Calculated properties

formula & system & theory & remark & additional thermal resistivity at 300 K [m K/kW] \\
\hline
beta-silicon nitride & point defect Ge_{Si}, orientationally averaged, 1×10²⁰ cm⁻³ defects in the -2 charge state, Ge displaced on relaxation into an interstitial–vacancy-like pair, without phonon–carrier scattering & PBEsol (partly with r2SCAN force constants) + T-matrix and Boltzmann transport & the same calculation in r2SCAN missed its lab check on dopants that give free carriers; the defect's scattering is probably a little low; may not be converged in the phonon mesh; this method makes the pure crystal's conductivity far too high & 9.2 \\